## Pb4SnS4Te [R3m], (11-20) surface, 8.5 Å film
HSE03 results
remark: doubtful: the cells may differ in a second way, such as a distortion that only some of them made, so their differences needn't come from the stated change
calculated minimum direct energy gap: 1.499 eV

## GaAl3P3As (11-20) [P3m1], thickness t = 7.8 Å
HISS results
calculated minimum direct energy gap: 2.842 eV

## Lu2ZrO5, (001) slab, about 11 Å thick, orientation given in the ordered crystal's axes, with scandium in place of the outermost lutetium
HSE12s+SOC results
calculated minimum direct energy gap: 5.277 eV

## CdZn3Te4 (11-20) [R3m], thickness t = 4.4 Å
HISS results
calculated minimum direct energy gap: 3.365 eV